otherwise hydrogen-covered germanium (001)-(2×1) surface, reaction Cl* + H* → HCl(g) (recombinative desorption) with one atom from each of two neighbouring top atoms that aren't dimerised (GeH-Cl and GeH-H), 2.56 nm² surface cell | r2SCAN+rVV10 (remark: not checked against measurements) | reaction energy ΔEr to the isolated products 0.57 eV | ΔEr to the adsorbed product state, prior to desorption 0.41 eV | E_des of the gaseous product 0.16 eV
the reactant complex of the gas-phase reaction MoOF4 + SiH(OSiH3)3 → MoH(O)F3 + SiF(OSiH3)3, singlet; second reactant: a molecular model of a hydride; surface modeled: silica | ωB97X-D3(BJ) | entropy relative to the separated reactants at 298 K and 1 bar -177.1 J/(mol K) | r_Mo–O (extra reactant–reactant bond) 2.40 angstrom | Mayer bond order for the additional inter-reactant Mo-O bond 0.22 | net Hirshfeld charge on the first reactant moiety -0.03 e
reorganized form of the bare monoclinic HfO2 (001) facet after removal of 11.4 O/nm² and addition of 2 F in place of each, 1.05 nm² surface cell | rev-vdW-DF2//r2SCAN+rVV10 (remark: a rebuilt layer, which a real surface needn't reach) | change in the vacuum level from the unmodified surface, with potentials aligned deep in the slab -0.44 eV
InGaZnO4 with an amorphous structure, O atom (bonded to 3 In; 3.11 Å from the defect) at an O vacancy holding one H (charge -1; as H on metal; the missing O was bonded to 2 In and 1 Ga; nearest metals Ga at 2.1 Å, Ga at 2.3 Å, In at 2.6 Å, In at 2.8 Å and In at 3.5 Å) | LAK on r2SCAN geometries (remark: such values missed their lab check; a learned potential made the glass; it may ionize in a larger cell; metals trap two of the electrons, and in HSE06 such forms are almost never as stable as charge +1) | nuclear quadrupole coupling constant C_Q of ¹⁷O 3.43 MHz
BH3 on Ru(0001) precovered with 0.25 ML O in hcp sites, (2×2) cell, coverage 0.99 per nm², reacted: split into BH2 (on O and Ru) and H (on Ru), 1 B-H bond opened | rev-vdW-DF2 (remark: not checked against measurements; counts from the monomer, though the vapour can be largely dimers; other products may be lower) | reactive adsorption energy from the gas (negative if exothermic) -2.67 eV
non-crystalline In-Ga oxide of metal composition In:Ga = 1:1, O atom (bonded to 2 In and 1 Ga; 3.79 Å from the defect) at an O vacancy (charge +2; the missing O was bonded to 3 In and 1 Ga; nearest metals In at 2.2 Å, Ga at 2.3 Å, In at 2.5 Å, In at 2.6 Å and Ga at 3.8 Å) | HSE06 on r2SCAN geometries (remark: such values missed their lab check; a learned potential made the glass) | nuclear quadrupole coupling constant C_Q of ¹⁷O 4.82 MHz
amorphous In-Ga-Zn oxide (In:Ga:Zn = 3:1:2), In atom (bonded to 5 O at 2.02 to 2.25 Å), defect-free, quenched sample 4 | HSE06 on r2SCAN geometries (remark: such values missed their lab check, which had only other elements; a learned potential made the glass) | C_Q (e²qQ/h) of ¹¹⁵In -221 MHz
C5H10NO2S⁻ in aqueous solution, singlet; ligand, in any protonation state: L-methioninate | ωB97M-V/SMD//B3LYP-D4 with 12 explicit outer waters | average net IAO charge on all outer waters combined -0.48 e
gas-phase dissociative electron attachment e⁻ + SnMe3(O2CH) → SnMe2(O2CH)⁻ + CH3 | ωB97M-V//ωB97X-D3(BJ) (remark: not checked against measurements) | 0 K thermochemical threshold energy 0.69 eV
Cl on O's site in amorphous Ga2O3, at an O site originally bonded to Ga at 1.90 Å, Ga at 1.90 Å, Ga at 1.98 Å | r2SCAN (remark: a learned potential made the glass; not checked against measurements; one site in one model) | (-/+) level's depth below the conduction band minimum -0.46 eV
an extra In atom in amorphous SiO2, Fermi level at mid-gap | r2SCAN (remark: not checked against measurements; a learned potential made the glass) | stable charge state q 1 e
AlN constrained to the flat-layered hexagonal structure with La (16.7% of total cations) progressively filling consecutive cation layers stacked along [0001], variable-cell relaxation to zero stress, Al40La8N48 supercell | PBEsol (remark: not checked against measurements) | energy above the wurtzite phase 332.3 meV per formula unit